{"compound": "SrMgTe2", "space_group": "R-3m", "method": "r2SCAN", "remark": "without LO-TO splitting", "maximum zone-center phonon frequency (no LO-TO splitting) [cm-1]": 217}
{"compound": "In3AlN3Sb", "space_group": "#8", "method": "PBEsol", "remark": "without LO-TO splitting", "maximum zone-center phonon frequency (no LO-TO splitting) [cm-1]": 628}
{"compound": "Ca8Zn3Ag", "space_group": "#89", "method": "PBEsol", "remark": "without LO-TO splitting", "maximum zone-center phonon frequency (no LO-TO splitting) [cm-1]": 177}
{"compound": "SrAl2P2", "space_group": "#194", "method": "r2SCAN", "remark": "without LO-TO splitting", "maximum zone-center phonon frequency (no LO-TO splitting) [cm-1]": 443}
{"compound": "C2INO", "space_group": "#2", "system": "at 2 GPa", "method": "r2SCAN+D3(BJ)", "remark": "without LO-TO splitting", "maximum zone-center phonon frequency (no LO-TO splitting) [cm-1]": 2274}
{"compound": "IrNi2Ge4", "space_group": "R-3m", "method": "PBEsol", "remark": "without LO-TO splitting", "maximum zone-center phonon frequency (no LO-TO splitting) [cm-1]": 249}
{"compound": "LiCu3TiTe4", "space_group": "#215", "system": "+1.5% biaxial strain in the (111) plane", "method": "r2SCAN", "remark": "without LO-TO splitting", "maximum zone-center phonon frequency (no LO-TO splitting) [cm-1]": 309}
{"compound": "ZrHfSe2Te2", "space_group": "#10", "system": "on the lattice of ZrTiSe2Te2", "method": "rev-vdW-DF2", "remark": "without LO-TO splitting", "maximum zone-center phonon frequency (no LO-TO splitting) [cm-1]": 236}
{"compound": "Cs2Pt", "space_group": "Fm-3m", "method": "PBEsol", "remark": "without LO-TO splitting", "maximum zone-center phonon frequency (no LO-TO splitting) [cm-1]": 64}
{"compound": "MgScSn2", "space_group": "#123", "method": "AM05", "remark": "without LO-TO splitting", "maximum zone-center phonon frequency (no LO-TO splitting) [cm-1]": 235}
{"compound": "F", "space_group": "P63/m", "system": "at 1 GPa", "method": "r2SCAN+D3(BJ)", "remark": "without LO-TO splitting", "maximum zone-center phonon frequency (no LO-TO splitting) [cm-1]": 1041}
{"compound": "ZrPbO4", "space_group": "#119", "method": "r2SCAN", "remark": "without LO-TO splitting", "maximum zone-center phonon frequency (no LO-TO splitting) [cm-1]": 658}
{"compound": "β-TiCu3", "system": "-2% uniaxial strain along [010]", "method": "PBEsol", "remark": "without LO-TO splitting", "maximum zone-center phonon frequency (no LO-TO splitting) [cm-1]": 279}
{"compound": "CoPt3", "space_group": "Pm-3m", "system": "+3.6% shear strain between [110] and [001]", "method": "PET-OMat-S (machine-learned potential)", "remark": "without LO-TO splitting", "maximum zone-center phonon frequency (no LO-TO splitting) [cm-1]": 195}
{"compound": "IrAsTe", "space_group": "#31", "method": "r2SCAN", "remark": "without LO-TO splitting", "maximum zone-center phonon frequency (no LO-TO splitting) [cm-1]": 268}
{"compound": "Pb3Si2", "space_group": "R-3m", "method": "r2SCAN", "remark": "without LO-TO splitting", "maximum zone-center phonon frequency (no LO-TO splitting) [cm-1]": 423}
{"compound": "Y2BiSbS6", "space_group": "#6", "method": "r2SCAN", "remark": "without LO-TO splitting", "maximum zone-center phonon frequency (no LO-TO splitting) [cm-1]": 331}
{"compound": "ordered Hg0.2Zn0.8Te", "space_group": "#156", "method": "r2SCAN", "remark": "without LO-TO splitting", "maximum zone-center phonon frequency (no LO-TO splitting) [cm-1]": 199}
{"compound": "CsRbCa2Sb2", "space_group": "#99", "system": "on the lattice of CsRbCa2Bi2", "method": "PBEsol", "remark": "without LO-TO splitting", "maximum zone-center phonon frequency (no LO-TO splitting) [cm-1]": 186}
{"compound": "CoNi3Mn2", "space_group": "#10", "method": "PBEsol", "remark": "not the ground state; without LO-TO splitting", "maximum zone-center phonon frequency (no LO-TO splitting) [cm-1]": 298}
{"compound": "LiCa2PSe", "space_group": "#123", "system": "-4.5% biaxial strain in the (001) plane, other dimensions held", "method": "r2SCAN", "remark": "without LO-TO splitting", "maximum zone-center phonon frequency (no LO-TO splitting) [cm-1]": 709}
{"compound": "KNaCdTe2", "space_group": "#119", "method": "PBEsol", "remark": "without LO-TO splitting", "maximum zone-center phonon frequency (no LO-TO splitting) [cm-1]": 210}
{"compound": "ordered Mg0.5Hg0.5Te", "space_group": "#122", "system": "at 1 GPa", "method": "r2SCAN", "remark": "without LO-TO splitting", "maximum zone-center phonon frequency (no LO-TO splitting) [cm-1]": 265}
{"compound": "Na2PbGeSe4", "space_group": "#8", "system": "+1.5% biaxial strain in the (010) plane", "method": "r2SCAN", "remark": "without LO-TO splitting", "maximum zone-center phonon frequency (no LO-TO splitting) [cm-1]": 271}